DFT results

BaGeP (Pmma) / r2SCAN+rVV10 / DOS at the Fermi level 0.35 per eV per atom